Formula & Space group & Theory & Result \\
\hline
Ca1 F12 Si2 Sr1 & No. 3 & HSE06 & computed direct band gap 9.93 eV \\
Gd3 O6 Ti1 & No. 146 & r2SCAN+U & computed direct band gap 1.63 eV \\
BeTa2O6 & P321 & HSE06 & computed direct band gap 5.08 eV \\
H3 O3 Tl1 & No. 148 & HSE06 & computed direct band gap 2.36 eV; computed band gap in the presence of spin-orbit coupling 2.16 eV \\